Calculated properties

corundum (aluminium oxide), defect pair of a substitutional Hf impurity at the Al site and a substitutional La impurity at the Al site (Hf_{Al}–La_{Al}), charge 0, spin 1/2, about C3 symmetry, nucleus: O with 4 Al at 1.85 to 1.99 Å, 3.49 Å from the atom with the most spin, mean of 3 alike by DD-PBE0 on HSE06 geometries -> ¹⁷O isotropic hyperfine coupling constant -1.39 MHz, electron–nuclear dipolar coupling constant T for ¹⁷O (A∥ = A_iso + 2T) -0.36 MHz, ¹⁷O quadrupole coupling constant 2.27 MHz, net unpaired spin inside the atomic Voronoi polyhedron 0.005 electrons
HfO2 [Pca21], La on Hf's site next to interstitial H, charge -1, spin 1/2, about C1 symmetry, nucleus: O with 4 Hf at 2.13 to 2.23 Å and 1 H at 2.30 Å, 2.3 Å from the atom with the most spin by PBEsol on HSE06 geometries (remark: this charge is never the stable one; the electron may be partly the host's own) -> ¹⁷O isotropic hyperfine coupling constant -12.2 MHz, electron–nuclear dipolar coupling constant T for ¹⁷O (A∥ = A_iso + 2T) -6.34 MHz, ¹⁷O quadrupole coupling constant -1.35 MHz, net unpaired spin inside the atomic Voronoi polyhedron 0.039 electrons
HZO [Pc], defect pair of a substitutional Sc impurity at the Hf site and a substitutional Y impurity at the Hf site (Sc_{Hf}–Y_{Hf}), polar orthorhombic phase, Hf and Zr in alternate (001) planes, charge -1, spin 1/2, about C1 symmetry, nucleus: O with 2 Hf at 2.05 to 2.13 Å and 1 Zr at 2.17 Å, 4.96 Å from the atom with the most spin by DD-PBE0 on HSE06 geometries (remark: this charge is never the stable one) -> ¹⁷O isotropic hyperfine coupling constant -3.82 MHz, electron–nuclear dipolar coupling constant T for ¹⁷O (A∥ = A_iso + 2T) -4.67 MHz, ¹⁷O quadrupole coupling constant 1.17 MHz, net unpaired spin inside the atomic Voronoi polyhedron 0.026 electrons
monoclinic ZrO2 [P21/c], Nb on Zr's site next to Sc on Zr's site, charge -1, spin 1/2, about C1 symmetry, nucleus: O with 1 Nb at 2.04 Å and 2 Zr at 2.05 to 2.18 Å, 2.04 Å from the atom with the most spin by HSE06 -> ¹⁷O isotropic hyperfine coupling constant 2.27 MHz, electron–nuclear dipolar coupling constant T for ¹⁷O (A∥ = A_iso + 2T) -3.22 MHz, ¹⁷O quadrupole coupling constant -1.37 MHz, nuclear quadrupole coupling asymmetry η 0.69, net unpaired spin inside the atomic Voronoi polyhedron 0.026 electrons, atomic p spin population ρ_p (PAW sphere) 0.003 electrons